DFT results

| Formula | Case | Functional | Remark | Result |
|---|---|---|---|---|
| α-cristobalite SiO2(101) with 4.9 single silanols per nm² | reaction O-Hf(OiPr)3* + H2O → O-Hf(OH)(OiPr)2* + iPrOH (co-reactant's ligand exchange; following O-H* + Hf(OiPr)4 → O-Hf(OiPr)3* + iPrOH; the grafted Hf is bonded to one O and one OH of the surface), 1.63 nm² cell | RPBE//r2SCAN+rVV10 | r2SCAN+rVV10 missed its lab check on barriers; the reference surface relaxed to a lower form | activation barrier from the adsorbed state 0.53 eV; transition-state energy relative to the separated reactants 0.23 eV; reverse activation energy from the adsorbed products 0.28 eV; overall energy barrier including desorption (largest rise from any state to a later one) 0.53 eV |
| silicon (100)-(2×1) with a single fluorine on each dimer atom | etch step (*Ge)(*Si)(*SiF)SiF + HF(g) → (*Ge)(*Si)SiF2 + *SiHF (HF breaking the Si-Si dimer bond; Ge in place of one of the site's Si neighbours), 1.18 nm² cell | r2SCAN+rVV10 | this method missed its lab check on barriers | intrinsic activation energy (relative to the adsorbed reactant) 1.56 eV; transition-state energy relative to the separated reactants 1.14 eV; activation barrier in the reverse direction 2.84 eV |